DFT results

Q: What does HSE give for a Si atom (bonded to 1 O at 1.60 Å, 1 N at 1.78 Å and 2 Si at 2.32 to 2.41 Å; 1.8 Å from the defect's centre; 0.7 Å into the Si0.75Ge0.25 from the interface) at an N dangling bond (backed by two Si) (charge +1; 0.2 Å into the Si0.75Ge0.25 from the interface) in a stack of nitrided SiO₂ on Si₀.₇₅Ge₀.₂₅(110) pseudomorphically strained to Si (remark: one small model of the interface; the defect has rebonded away from its first site)?
A: The ground-state intrinsic atomic orbital (IAO) charge on the silicon atom is 0.90 e.

Q: What does HSE give for a Si atom (bonded to 2 O at 1.62 to 1.63 Å and 2 C at 1.79 to 1.89 Å; 2.4 Å from the defect's centre; 0.1 Å into the amorphous SiO2 from the interface) at N on C's site with added H (charge 0; 2.1 Å into the 4H-SiC from the interface) in a stack of SiO2 on 4H-SiC(11-20) (remark: one small model of the interface)?
A: The ground-state intrinsic atomic orbital (IAO) charge on the silicon atom is 1.51 e.

Q: What does HSE give for a Si atom (bonded to 3 N at 1.77 to 1.86 Å; 0.0 Å from the defect's centre; 5.2 Å into the amorphous Si3N4 from the interface at the N face (000-1) of Al0.25Ga0.75N) at a Si dangling bond (backed by three N) (charge -1; 5.2 Å into the amorphous Si3N4 from the interface at the N face (000-1) of Al0.25Ga0.75N) in a stack of Si₃N₄ on polar Al₀.₂₅Ga₀.₇₅N surfaces (remark: one small model of the interface)?
A: The ground-state intrinsic atomic orbital (IAO) charge on the silicon atom is 0.68 e.

Q: What does HSE give for a Si atom (bonded to 3 Si at 2.34 to 2.35 Å; 2.5 Å from the defect's centre; 8.7 Å into the Si from the other interface) at a Si vacancy (charge -1; spin moment 1 μB; 7.6 Å into the Si from the interface) in a stack of SiO₂ on Si(001) under 1.5% in-plane biaxial tension (remark: one small model of the interface)?
A: The ground-state intrinsic atomic orbital (IAO) charge on the silicon atom is -0.05 e.